detailed balance with unit sticking on RPBE//rev-vdW-DF2 gives CH$_{2}$CCHC(CH$_{2}$)OH on Mo(111) (remark: the same calculation in rev-vdW-DF2 missed its lab check on binding energies) a log10(k$_{des}$/s⁻¹) at 200 °C of -4.2, a log10(k$_{des}$/s⁻¹) at 300 °C of -0.1 and a log10(k$_{des}$/s⁻¹) at 400 °C of 2.9.
detailed balance with unit sticking on rev-vdW-DF2 gives SiBr$_{2}$Cl$_{2}$/NbSi$_{2}$(10$\bar{1}$2) (Si-terminated) (remark: this method missed its lab check on binding energies) a log10(k$_{des}$/s⁻¹) at 200 °C of 12.6, a log10(k$_{des}$/s⁻¹) at 300 °C of 13.3 and a log10(k$_{des}$/s⁻¹) at 400 °C of 13.7.
detailed balance with unit sticking on optB88-vdW//rev-vdW-DF2 predicts that the SiBr$_{2}$Cl$_{2}$–MoSi$_{2}$(110) adsorption system (tetragonal substrate, molybdenum/silicon surface termination) (remark: the same calculation in rev-vdW-DF2 missed its lab check on binding energies) has a log10(k$_{des}$/s⁻¹) at 200 °C of -7.0, a log10(k$_{des}$/s⁻¹) at 300 °C of -2.9 and a log10(k$_{des}$/s⁻¹) at 400 °C of -0.1.
detailed balance with unit sticking on r2SCAN+rVV10//rev-vdW-DF2 predicts that Ru(10$\bar{1}$1) with adsorbed SiH$_{3}$OC(CH$_{3}$)(CHC(CH$_{3}$)(O)) (remark: the same calculation in rev-vdW-DF2 missed its lab check on binding energies; a lower, chelated state may have been missed; some starts fell apart, so it may be short-lived) has a log10(k$_{des}$/s⁻¹) at 200 °C of 3.4, a log10(k$_{des}$/s⁻¹) at 300 °C of 5.9 and a log10(k$_{des}$/s⁻¹) at 400 °C of 7.6.
detailed balance with unit sticking on r2SCAN+rVV10//rev-vdW-DF2 gives Al(CH$_{3}$)Cl$_{2}$ on W(110) (remark: the same calculation in rev-vdW-DF2 missed its lab check on binding energies; some starts fell apart, so it may be short-lived) a log10(k$_{des}$/s⁻¹) at 200 °C of -10.6, a log10(k$_{des}$/s⁻¹) at 300 °C of -5.8 and a log10(k$_{des}$/s⁻¹) at 400 °C of -2.5.
detailed balance with unit sticking on rev-vdW-DF2 predicts that TaCl3 adsorbed on N-terminated ε-TaN(10-11) (remark: this method missed its lab check on binding energies) has a log10(k$_{des}$/s⁻¹) at 200 °C of -42.2, a log10(k$_{des}$/s⁻¹) at 300 °C of -31.8 and a log10(k$_{des}$/s⁻¹) at 400 °C of -24.6.
detailed balance with unit sticking on r2SCAN+rVV10//rev-vdW-DF2 predicts that SiF$_{2}$I$_{2}$ adsorbed on Si-terminated IrSi(011) (axes b < a < c) (remark: the same calculation in rev-vdW-DF2 missed its lab check on binding energies) has a log10(k$_{des}$/s⁻¹) at 200 °C of 10.0, a log10(k$_{des}$/s⁻¹) at 300 °C of 11.1 and a log10(k$_{des}$/s⁻¹) at 400 °C of 11.9.
detailed balance with unit sticking on optB88-vdW//rev-vdW-DF2 predicts that adsorbed cyclic CH(SiH$_{3}$)CHCHCHCH on the NiSi(111) surface exposing both Ni and Si (remark: the same calculation in rev-vdW-DF2 missed its lab check on binding energies) has a log10(k$_{des}$/s⁻¹) at 200 °C of 1.1, a log10(k$_{des}$/s⁻¹) at 300 °C of 4.3 and a log10(k$_{des}$/s⁻¹) at 400 °C of 6.4.
detailed balance with unit sticking on r2SCAN+rVV10//rev-vdW-DF2 predicts that ZnCl2 adsorbed on Ir(111) (remark: the same calculation in rev-vdW-DF2 missed its lab check on binding energies) has a log10(k$_{des}$/s⁻¹) at 200 °C of -6.9, a log10(k$_{des}$/s⁻¹) at 300 °C of -3.0 and a log10(k$_{des}$/s⁻¹) at 400 °C of -0.3.
detailed balance with unit sticking on optB88-vdW//rev-vdW-DF2 gives Al(C$_{2}$H$_{5}$)I$_{2}$/Al$_{3}$Ta(110) (Al-terminated) (remark: the same calculation in rev-vdW-DF2 missed its lab check on binding energies) a log10(k$_{des}$/s⁻¹) at 200 °C of -4.9, a log10(k$_{des}$/s⁻¹) at 300 °C of -0.9 and a log10(k$_{des}$/s⁻¹) at 400 °C of 1.9.
detailed balance with unit sticking on optB88-vdW//rev-vdW-DF2 gives AlI adsorbed on Al-terminated Al3Ti(110) (remark: the same calculation in rev-vdW-DF2 missed its lab check on binding energies) a log10(k$_{des}$/s⁻¹) at 200 °C of -5.7, a log10(k$_{des}$/s⁻¹) at 300 °C of -1.9 and a log10(k$_{des}$/s⁻¹) at 400 °C of 0.7.
detailed balance with unit sticking on RPBE//rev-vdW-DF2 predicts that CH$_{3}$C(CH$_{3}$)O* on TiSi$_{2}$(131) (C54 phase, Si/Ti termination, cell with a < b < c) (remark: the same calculation in rev-vdW-DF2 missed its lab check on binding energies) has a log10(k$_{des}$/s⁻¹) at 200 °C of 8.8, a log10(k$_{des}$/s⁻¹) at 300 °C of 10.5 and a log10(k$_{des}$/s⁻¹) at 400 °C of 11.6.
detailed balance with unit sticking on r2SCAN+rVV10//rev-vdW-DF2 predicts that CH$_{3}$CH$_{2}$CH$_{2}$CH$_{3}$ adsorbed on the Al-terminated (110) surface of γ-TiAl (remark: the same calculation in rev-vdW-DF2 missed its lab check on binding energies; the slab's lower magnetic state isn't used) has a log10(k$_{des}$/s⁻¹) at 200 °C of 12.4, a log10(k$_{des}$/s⁻¹) at 300 °C of 12.9 and a log10(k$_{des}$/s⁻¹) at 400 °C of 13.1.
detailed balance with unit sticking on r2SCAN+rVV10//rev-vdW-DF2 predicts that the SiH$_{3}$OCH(CH$_{2}$N(CH$_{3}$)$_{2}$)(CH$_{3}$) adsorbate on the Ni-terminated δ-Ni$_{2}$Si(100) slab (bulk lattice constants b < a < c) (remark: the same calculation in rev-vdW-DF2 missed its lab check on binding energies; some starts fell apart, so it may be short-lived) has a log10(k$_{des}$/s⁻¹) at 200 °C of -17.7, a log10(k$_{des}$/s⁻¹) at 300 °C of -11.2 and a log10(k$_{des}$/s⁻¹) at 400 °C of -6.7.
detailed balance with unit sticking on r2SCAN+rVV10//rev-vdW-DF2 predicts that adsorbed C$_{2}$H$_{6}$ on Co/Si-terminated CoSi(100) (remark: the same calculation in rev-vdW-DF2 missed its lab check on binding energies; the slab's lower magnetic state isn't used) has a log10(k$_{des}$/s⁻¹) at 200 °C of 10.2, a log10(k$_{des}$/s⁻¹) at 300 °C of 10.9 and a log10(k$_{des}$/s⁻¹) at 400 °C of 11.4.
detailed balance with unit sticking on optB88-vdW//rev-vdW-DF2 gives adsorbed CH$_{3}$CHNCH$_{3}$ on Al/Ni-terminated NiAl(110) (remark: the same calculation in rev-vdW-DF2 missed its lab check on binding energies) a log10(k$_{des}$/s⁻¹) at 200 °C of 6.0, a log10(k$_{des}$/s⁻¹) at 300 °C of 7.7 and a log10(k$_{des}$/s⁻¹) at 400 °C of 8.9.
detailed balance with unit sticking on optB88-vdW//rev-vdW-DF2 predicts that cod adsorbed on Rh(111) (cod: 1,5-cyclooctadiene) (remark: the same calculation in rev-vdW-DF2 missed its lab check on binding energies) has a log10(k$_{des}$/s⁻¹) at 200 °C of -2.3, a log10(k$_{des}$/s⁻¹) at 300 °C of 1.3 and a log10(k$_{des}$/s⁻¹) at 400 °C of 3.9.
detailed balance with unit sticking on r2SCAN+rVV10//rev-vdW-DF2 gives AlH$_{3}$(N(CH$_{3}$)$_{3}$) on the Al/Co-terminated CoAl(110) surface (remark: the same calculation in rev-vdW-DF2 missed its lab check on binding energies; the slab's lower magnetic state isn't used) a log10(k$_{des}$/s⁻¹) at 200 °C of -24.0, a log10(k$_{des}$/s⁻¹) at 300 °C of -16.8 and a log10(k$_{des}$/s⁻¹) at 400 °C of -11.9.
detailed balance with unit sticking on optB88-vdW//rev-vdW-DF2 gives BHCl$_{2}$ on Ni(111) (remark: the same calculation in rev-vdW-DF2 missed its lab check on binding energies) a log10(k$_{des}$/s⁻¹) at 200 °C of 2.1, a log10(k$_{des}$/s⁻¹) at 300 °C of 4.7 and a log10(k$_{des}$/s⁻¹) at 400 °C of 6.4.
detailed balance with unit sticking on optB88-vdW//rev-vdW-DF2 predicts that CH$_{3}$CCH on the Sc/Si-terminated ScSi(010) surface (c < a < b setting) (remark: the same calculation in rev-vdW-DF2 missed its lab check on binding energies) has a log10(k$_{des}$/s⁻¹) at 200 °C of -1.2, a log10(k$_{des}$/s⁻¹) at 300 °C of 2.1 and a log10(k$_{des}$/s⁻¹) at 400 °C of 4.3.
detailed balance with unit sticking on r2SCAN+rVV10//rev-vdW-DF2 predicts that CH$_{4}$* on mixed Ru/Si-terminated RuSi(110) (CsCl structure) (remark: the same calculation in rev-vdW-DF2 missed its lab check on binding energies) has a log10(k$_{des}$/s⁻¹) at 200 °C of 11.2, a log10(k$_{des}$/s⁻¹) at 300 °C of 11.3 and a log10(k$_{des}$/s⁻¹) at 400 °C of 11.3.
detailed balance with unit sticking on r2SCAN+rVV10//rev-vdW-DF2 predicts that SiHBr$_{3}$/TaSi$_{2}$(10$\bar{1}$2) (Si-terminated) (remark: the same calculation in rev-vdW-DF2 missed its lab check on binding energies) has a log10(k$_{des}$/s⁻¹) at 200 °C of 12.0, a log10(k$_{des}$/s⁻¹) at 300 °C of 12.8 and a log10(k$_{des}$/s⁻¹) at 400 °C of 13.3.
detailed balance with unit sticking on RPBE//rev-vdW-DF2 gives MoOCl$_{3}$/Mo$_{5}$Si$_{3}$(110) (Si-terminated) (remark: the same calculation in rev-vdW-DF2 missed its lab check on binding energies; a bond is so stretched that an adsorbate may be little more than its pieces) a log10(k$_{des}$/s⁻¹) at 200 °C of 3.2, a log10(k$_{des}$/s⁻¹) at 300 °C of 6.0 and a log10(k$_{des}$/s⁻¹) at 400 °C of 8.0.
detailed balance with unit sticking on rev-vdW-DF2 gives CH$_{3}$NH$_{2}$/NiSi$_{2}$(111) (Si-terminated) (remark: this method missed its lab check on binding energies) a log10(k$_{des}$/s⁻¹) at 200 °C of 6.0, a log10(k$_{des}$/s⁻¹) at 300 °C of 7.8 and a log10(k$_{des}$/s⁻¹) at 400 °C of 9.0.